{"compound": "cobalt disilicide (CoSi₂)", "space_group": "#225", "system": "one extra Sb atom, having taken the site of one Si, which it pushed off", "method": "r²SCAN", "remark": "not checked against measurements; a lower pair with a displaced host atom isn't counted; probably only metastable against splitting into two defects", "ΔE_f relative to the most stable Sb site (Co-rich limit set by E_f = 0 for a native defect) [eV]": 1.97, "ΔE_f relative to the most stable Sb site (Si-rich limit set by E_f = 0 for a native defect) [eV]": 1.51, "ΔE_f relative to the most stable Sb site (midpoint chemical potentials) [eV]": 1.74}